Calculated properties

We ran r2SCAN meta-GGA on TlSeO4 (R-3, no. 148) and found that its average Bader volume of Tl is 22.7 Å³, its average Bader volume of Se is 8.5 Å³ and its average Bader volume of O is 16.1 Å³.
When C14 ZrOs2 is calculated with r2SCAN meta-GGA, the average Bader volume of Zr is 13.1 Å³ and the average Bader volume of Os is 18.5 Å³.
We ran r2SCAN+rVV10 on TlGaI4 (P21/c, no. 14) and found that its average Bader volume of Tl is 33.0 Å³, its average Bader volume of Ga is 14.9 Å³ and its average Bader volume of I is 48.7 Å³.
When Dy5Bi3 (Pnma, no. 62) is calculated with r2SCAN+rVV10, the average Bader volume of Dy is 21.6 Å³ and the average Bader volume of Bi is 40.6 Å³.
When Ba4Sr5Ca2 (C2/m, no. 12) is calculated with r2SCAN meta-GGA, the average Bader volume of Ba is 55.3 Å³, the average Bader volume of Sr is 56.0 Å³ and the average Bader volume of Ca is 67.2 Å³.
When TlYGeSe3 (P21/m, no. 11) is calculated with r2SCAN+rVV10, the average Bader volume of Tl is 30.4 Å³, the average Bader volume of Y is 15.0 Å³, the average Bader volume of Ge is 19.0 Å³ and the average Bader volume of Se is 34.6 Å³.
When Bi3AuO6 (Cmc21, no. 36) is calculated with r2SCAN meta-GGA, the average Bader volume of Bi is 19.9 Å³, the average Bader volume of Au is 20.5 Å³ and the average Bader volume of O is 13.7 Å³.
We ran r2SCAN meta-GGA on Ca6N3H2 (C2/m) and found that its average Bader volume of Ca is 14.8 Å³, its average Bader volume of N is 20.8 Å³ and its average Bader volume of H is 16.5 Å³.
We ran r2SCAN meta-GGA on La2Ni (Cmcm) and found that its average Bader volume of La is 28.9 Å³ and its average Bader volume of Ni is 26.9 Å³.
We ran r2SCAN meta-GGA on Li2ZnGeS4 (Pna21) and found that its average Bader volume of Li is 3.7 Å³, its average Bader volume of Zn is 13.3 Å³, its average Bader volume of Ge is 12.8 Å³ and its average Bader volume of S is 31.7 Å³.
We ran r2SCAN+rVV10 on HgV2Te4 (C2/m, no. 12) and found that its average Bader volume of Hg is 27.5 Å³, its average Bader volume of V is 11.9 Å³ and its average Bader volume of Te is 34.4 Å³.
We ran r2SCAN meta-GGA on VPt9Zn2 (P4/mmm, no. 123) and found that its average Bader volume of V is 8.9 Å³, its average Bader volume of Pt is 16.5 Å³ and its average Bader volume of Zn is 9.8 Å³.
When YAlSe3 (Pm, no. 6) is calculated with r2SCAN+rVV10, the average Bader volume of Y is 15.8 Å³, the average Bader volume of Al is 6.2 Å³ and the average Bader volume of Se is 38.5 Å³.
When MgCoNiAl (F-43m, no. 216) is calculated with r2SCAN meta-GGA, the average Bader volume of Mg is 4.8 Å³, the average Bader volume of Co is 18.6 Å³, the average Bader volume of Ni is 18.8 Å³ and the average Bader volume of Al is 7.9 Å³.
When Ti3Bi (Pm-3n) is calculated with r2SCAN meta-GGA, the average Bader volume of Ti is 15.0 Å³ and the average Bader volume of Bi is 30.1 Å³.
We ran r2SCAN meta-GGA on Ba3WO6 (P-1, no. 2) and found that its average Bader volume of Ba is 24.6 Å³, its average Bader volume of W is 8.7 Å³ and its average Bader volume of O is 15.2 Å³.
We ran r2SCAN meta-GGA on RuOF3 (P212121, no. 19) and found that its average Bader volume of Ru is 9.6 Å³, its average Bader volume of O is 12.2 Å³ and its average Bader volume of F is 12.8 Å³.
When CaMnO2 (Fd-3m, no. 227) is calculated with r2SCAN+U, the average Bader volume of Ca is 11.0 Å³, the average Bader volume of Mn is 10.3 Å³ and the average Bader volume of O is 13.9 Å³.
We ran r2SCAN meta-GGA on K2SnF6 (P-3m1, no. 164) and found that its average Bader volume of K is 18.8 Å³, its average Bader volume of Sn is 9.2 Å³ and its average Bader volume of F is 15.1 Å³.
We ran r2SCAN+U on LiLa2WO6 (P21/c, no. 14) and found that its average Bader volume of Li is 3.0 Å³, its average Bader volume of La is 17.7 Å³, its average Bader volume of W is 9.2 Å³ and its average Bader volume of O is 13.2 Å³.
We ran r2SCAN meta-GGA on CaLa4Ru2 (P21/m, no. 11) and found that its average Bader volume of Ca is 20.3 Å³, its average Bader volume of La is 32.6 Å³ and its average Bader volume of Ru is 36.0 Å³.
We ran r2SCAN meta-GGA on NiRhGa2 (P4/mmm, no. 123) and found that its average Bader volume of Ni is 12.1 Å³, its average Bader volume of Rh is 16.2 Å³ and its average Bader volume of Ga is 11.3 Å³.
When Cs3KNa2As2 (P3m1) is calculated with r2SCAN+rVV10, the average Bader volume of Cs is 42.7 Å³, the average Bader volume of K is 25.1 Å³, the average Bader volume of Na is 13.4 Å³ and the average Bader volume of As is 59.0 Å³.
When Nb4ZnC3 (P63/mmc, no. 194) is calculated with r2SCAN meta-GGA, the average Bader volume of Nb is 12.5 Å³, the average Bader volume of Zn is 18.5 Å³ and the average Bader volume of C is 11.5 Å³.
When RbSb4F13 (I4/m) is calculated with r2SCAN+rVV10, the average Bader volume of Rb is 22.4 Å³, the average Bader volume of Sb is 18.3 Å³ and the average Bader volume of F is 14.6 Å³.
When Zr5Co19P12 (P-62m, no. 189) is calculated with r2SCAN meta-GGA, the average Bader volume of Zr is 12.6 Å³, the average Bader volume of Co is 10.5 Å³ and the average Bader volume of P is 13.9 Å³.
When HgV2O6 (Pbca, no. 61) is calculated with r2SCAN meta-GGA, the average Bader volume of Hg is 18.1 Å³, the average Bader volume of V is 6.6 Å³ and the average Bader volume of O is 12.4 Å³.
When Rb2BaO2 (P21/c, no. 14) is calculated with r2SCAN+rVV10, the average Bader volume of Rb is 27.6 Å³, the average Bader volume of Ba is 27.6 Å³ and the average Bader volume of O is 20.8 Å³.
We ran r2SCAN meta-GGA on Hf2TiNi3PdAs4 (Pm) and found that its average Bader volume of Hf is 13.3 Å³, its average Bader volume of Ti is 10.5 Å³, its average Bader volume of Ni is 12.7 Å³, its average Bader volume of Pd is 17.6 Å³ and its average Bader volume of As is 20.2 Å³.
We ran r2SCAN+rVV10 on CaInSb (I4/mmm, no. 139) and found that its average Bader volume of Ca is 15.2 Å³, its average Bader volume of In is 26.4 Å³ and its average Bader volume of Sb is 43.5 Å³.
We ran r2SCAN meta-GGA on YbRhGe (Pnma, no. 62) and found that its average Bader volume of Yb is 15.4 Å³, its average Bader volume of Rh is 21.0 Å³ and its average Bader volume of Ge is 18.7 Å³.
We ran r2SCAN meta-GGA on Zr6CoCu (I4/mmm, no. 139) and found that its average Bader volume of Zr is 20.1 Å³, its average Bader volume of Co is 20.1 Å³ and its average Bader volume of Cu is 19.1 Å³.